First-principles data

r2SCAN gives ZrVCo (Imma) a ħω_p (intraband, unscreened) of 3.58 eV, an unscreened plasma energy (minimum over polarisation directions) of 3.45 eV, a lowest volume plasmon energy Ep of 9.40 eV, a localized surface plasmon resonance quality factor −ε1/ε2 at 633 nm of 0.08, a solar-weighted absorptance of an optically thick sample of 38 % and a luminous transmittance T_lum for a 10 nm thin film of 15 %.

r2SCAN predicts that Ta5Nb (Cmmm) has a ħω_p (intraband, unscreened) of 8.24 eV, an unscreened plasma energy (minimum over polarisation directions) of 7.90 eV, a lowest volume plasmon energy Ep of 22.32 eV, a localized surface plasmon resonance quality factor −ε1/ε2 at 633 nm of 0.56, a solar-weighted absorptance of an optically thick sample of 32 % and a luminous transmittance T_lum for a 10 nm thin film of 43 %.

r2SCAN predicts that ScTi2SnN (P4/mmm) has a ħω_p (intraband, unscreened) of 2.26 eV, a solar-weighted absorptance of an optically thick sample of 48 %, a luminous transmittance T_lum for a 10 nm thin film of 28 % and a mean ε2 over 800–2500 nm (interband only, no Drude term) of 33.

r2SCAN gives ordered Sr0.5Ca0.5Sn2 (F-43m) a ħω_p (intraband, unscreened) of 3.86 eV, a lowest volume plasmon energy Ep of 12.25 eV, a localized surface plasmon resonance quality factor −ε1/ε2 at 633 nm of 1.8, a solar-weighted absorptance of an optically thick sample of 21 %, a luminous transmittance T_lum for a 10 nm thin film of 41 % and a mean ε2 over 800–2500 nm (interband only, no Drude term) of 40.

r2SCAN gives FeIr4Ga3 (P4/mmm) a ħω_p (intraband, unscreened) of 3.84 eV, an unscreened plasma energy (minimum over polarisation directions) of 3.56 eV, a lowest volume plasmon energy Ep of 20.11 eV, a solar-weighted absorptance of an optically thick sample of 49 %, a luminous transmittance T_lum for a 10 nm thin film of 23 % and a spectral width of the indefinite-permittivity range of 0.00 eV.

r2SCAN predicts that Cu2PdGe (I-4m2) has a ħω_p (intraband, unscreened) of 6.81 eV, an unscreened plasma energy (minimum over polarisation directions) of 6.66 eV, a lowest volume plasmon energy Ep of 16.48 eV, a localized surface plasmon resonance quality factor −ε1/ε2 at 633 nm of 0.45, a solar-weighted absorptance of an optically thick sample of 33 % and a luminous transmittance T_lum for a 10 nm thin film of 31 %.

r2SCAN gives CaNiRuGe2 (I-4m2) a ħω_p (intraband, unscreened) of 4.05 eV, an unscreened plasma energy (minimum over polarisation directions) of 3.74 eV, a lowest volume plasmon energy Ep of 16.19 eV, a solar-weighted absorptance of an optically thick sample of 48 %, a luminous transmittance T_lum for a 10 nm thin film of 35 % and a spectral width of the indefinite-permittivity range of 0.00 eV.

r2SCAN predicts that Ni9InGa2 (P4/mmm) has a ħω_p (intraband, unscreened) of 3.90 eV, an unscreened plasma energy (minimum over polarisation directions) of 3.56 eV, a lowest volume plasmon energy Ep of 16.51 eV, a localized surface plasmon resonance quality factor −ε1/ε2 at 633 nm of 0.55, a solar-weighted absorptance of an optically thick sample of 33 % and a luminous transmittance T_lum for a 10 nm thin film of 22 %.

r2SCAN predicts that SrZn2GaSi (I4mm) has a ħω_p (intraband, unscreened) of 4.88 eV, an unscreened plasma energy (minimum over polarisation directions) of 3.57 eV, a lowest volume plasmon energy Ep of 13.20 eV, a solar-weighted absorptance of an optically thick sample of 46 %, a luminous transmittance T_lum for a 10 nm thin film of 24 % and a spectral width of the indefinite-permittivity range of 0.21 eV.

r2SCAN gives Ba2Mg3Ga2 (C2/m) a ħω_p (intraband, unscreened) of 3.32 eV, an unscreened plasma energy (minimum over polarisation directions) of 2.27 eV, a lowest volume plasmon energy Ep of 9.85 eV, a solar-weighted absorptance of an optically thick sample of 45 %, a luminous transmittance T_lum for a 10 nm thin film of 24 % and a spectral width of the indefinite-permittivity range of 0.00 eV.

r2SCAN gives LaRhPdSb2 (P4/nmm) a ħω_p (intraband, unscreened) of 4.30 eV, an unscreened plasma energy (minimum over polarisation directions) of 3.11 eV, a lowest volume plasmon energy Ep of 14.73 eV, a solar-weighted absorptance of an optically thick sample of 48 %, a luminous transmittance T_lum for a 10 nm thin film of 36 % and a spectral width of the indefinite-permittivity range of 0.00 eV.

r2SCAN predicts that Sc2ZrZn5 (Amm2) has a ħω_p (intraband, unscreened) of 3.20 eV, an unscreened plasma energy (minimum over polarisation directions) of 2.66 eV, a lowest volume plasmon energy Ep of 14.03 eV, a localized surface plasmon resonance quality factor −ε1/ε2 at 633 nm of 0.16, a solar-weighted absorptance of an optically thick sample of 43 % and a luminous transmittance T_lum for a 10 nm thin film of 29 %.